We ran SevenNet-l3i5 (machine-learned potential) on the Fe_In defect (next to 2 P and 2 Sb) in orthorhombic In4P3Sb (space group No. 25) (1 in 16) and found that its substitutional energy is 0.8 eV.
When the Ag_Ni defect (4-fold site) in orthorhombic Ca2Ni3GaSi4 (space group No. 21) (1 in 9) is calculated with rev-vdW-DF2 (remark: doubtful: it includes the strain energy of another functional's geometry), the substitutional energy is 0.6 eV.
When the Sb_Bi defect (next to 3 Al and 1 Ga) in rhombohedral GaAlBi2 (space group No. 160) (1 in 14) is calculated with MS-PBEl (remark: doubtful: it includes the strain energy of another functional's geometry), the substitutional energy is -0.5 eV.
We ran LDA on Te substituting for As (site 1 of 4) in GaAl4NAs4 (space group Cm) (1 in 20) (remark: doubtful: it includes the strain energy of another functional's geometry) and found that its substitutional energy is 0.7 eV.
When the Si_Al defect (next to 8 Al, 1 Mo, 1 Ti and 2 W) in orthorhombic TiWMoAl9 (space group No. 42) (1 in 27) is calculated with r2SCAN+SOC, the substitutional energy is 0.7 eV.
We ran r²SCAN on the I_Te defect (next to 4 Hg) in monoclinic Hg3ZnSe2Te2 (space group No. 6) (1 in 8) and found that its substitutional energy is -0.1 eV.
We ran PBEsol on Ag substituting for Mg in Ca2MgZn4Ge3 (space group P-4m2) (1 in 4) and found that its substitutional energy is 0.1 eV.
When Zn substituting for Ga in HfCuGaAl (space group Pmmm) (1 in 8) is calculated with rev-vdW-DF2 (remark: doubtful: it includes the strain energy of another functional's geometry), the substitutional energy is 0.5 eV.
We ran AM05 on the Te_Mo defect (site 1 of 2) in beta′-MoO3 (space group No. 14) (1 in 8) (remark: doubtful: it includes the strain energy of another functional's geometry) and found that its substitutional energy is 4.8 eV.
We ran optB88-vdW on the Zr_Hf defect in rhombohedral Hf2GaN (space group No. 166) (1 in 14) (remark: doubtful: it includes the strain energy of another functional's geometry) and found that its substitutional energy is -0.1 eV.
We ran r2SCAN+rVV10 on Ag substituting for Pd (next to 2 In and 10 Pd) in Pd5In (space group R32) (1 in 20) and found that its substitutional energy is 0.1 eV.
We ran TM on the W_Nb defect in monoclinic PdNb2S6 (space group No. 12) (1 in 6) (remark: doubtful: it includes the strain energy of another functional's geometry) and found that its substitutional energy is 1.6 eV.